DFT results

Within optPBE-vdW, O12 Rh2 Y5 (C2/m, monoclinic) is found to have a net moment of 0.15 μB per atom.

Within rVV10, neutral Cu_i in S1 Se3 Ta1 W1 (P-3m1, trigonal) (36 atoms per supercell) is found to have a density of states within about 0.4 eV of the Fermi level of 0.418 states/eV per atom.

Cl2 Pd1 Se6 (P21/c, monoclinic) was studied in mTASK, where its calculated widest gap near the Fermi level equals 1.708 eV and its calculated gap between filled and empty levels equals 1.708 eV.

A neutral Sn interstitial in Hf2TaSn2Se10 (C2/m) (45-atom cell) was studied in HSE06+D3(BJ) (remark: doubtful: the cells may differ in a second way, such as a distortion that only some of them made, so their differences needn't come from the stated change), where its density of states within about 0.4 eV of the Fermi level equals 0.162 states/eV per atom.